DFT results

[r2SCAN meta-GGA] nickel trialuminide [Pnma, orthorhombic], Si substitutional on Ni (Si_Ni), substitution level 1/8 (remark: doubtful): ΔE_sub = 2.6 eV